First-principles data

- Nd2CuO4-type La2PdO4: r2SCAN unscreened intraband plasma energy 2.07 eV, unscreened plasma energy (minimum over polarisation directions) 0.08 eV, lowest plasmon energy 0.95 eV, onset of interband transitions 1.25 eV, photon-energy span of the clear window above the plasmon 0.30 eV, solar-weighted absorptance of an optically thick sample 81 %
- CaLaAgTe3 [P21/m]: r2SCAN+rVV10 shifted to the HSE06 gap principal refractive index at 589 nm (axis inclined 6° to c) 3.21, real part of the refractive index for E ∥ b at 589 nm 3.35, n (λ = 589 nm, E nearly ⊥ bc) 3.42
- C20H15BrO3S [P21]: r2SCAN+rVV10 volume per atom 10 Å^3/atom
- Ca2Ni2Si [Immm]: r2SCAN maximum ρλ over the transport axes 83.7 ×10⁻¹⁶ Ω m²